DFT results

Compound  Space group  Theory  Calculated bandgap energy [eV]
YCu₈Ga₇O₁₆ (yttrium copper gallium oxide)  C2/m  GGA-PBEsol  1.00